Ag3Sn (space group I4/mmm), (100) surface, 8.4 Å film | BLYP (remark: doubtful: the k-mesh, or the interpolation on it, may be too coarse) | density of states within about 0.2 eV of the Fermi level: 0.423 states/eV per atom
LuAuIn (space group P31m, trigonal), substitutional Cd impurity at the Au site (next to 3 In and 6 Lu), 1 in 9 | optPBE-vdW (remark: doubtful: it includes the strain energy of another functional's geometry) | substitution energy: 1.3 eV
Nb2Pt2Ag5Pd3 (space group Cm, monoclinic) | hybrid DFT (HSE06) | density of states within about 0.4 eV of the Fermi level: 0.468 states/eV per atom | energy of mixing from NbPtPd4 and NbPtAg4 in the Cmmm structure: -35.73 meV/atom
(110)-oriented ordered ZnSe0.5Te0.5 surface (space group I-42d, tetragonal), 6.2 Å film | DFT (PBEsol) | ionization potential: 5.4 eV
Ba6SrCa5Mg4 (space group C2/m, monoclinic) | PET-MAD-S 1.6 (machine-learned potential) | bulk modulus: 13 GPa
chalcopyrite CuGaTe2 (space group I-42d, tetragonal), substitutional Ag impurity at the Cu site, 25% Ag | AM05 | calculated widest gap near the Fermi level: 0.251 eV | calculated gap between filled and empty levels: 0.251 eV [experiment: undoped CuGaTe2 (chalcopyrite, I-42d): band gap = 1.23 eV]
Al2BP2As (space group I-4m2, tetragonal) | optB86b-vdW (remark: doubtful: it includes the strain energy of another functional's geometry) | formation energy: -0.3 eV per atom
B2 CoAl (space group Pm-3m, cubic), substitutional Zn impurity at the Al site, 1 in 16 | BEEF-vdW | substitution energy: 1.1 eV